First-principles data

[r2SCAN meta-GGA] rearranged form of bare monoclinic HfO2(001), then modified (O replaced by 2 F: 5.7 per nm²), recoil ejection of F from the surface, kick along the outward normal to the F atom, which has 1 F-Hf bond to the surface and is outermost, 1.06 nm² cell at 0 K (remark: not checked against measurements): energy cost of removing a neutral fluorine atom with all atomic positions fixed = 7.29 eV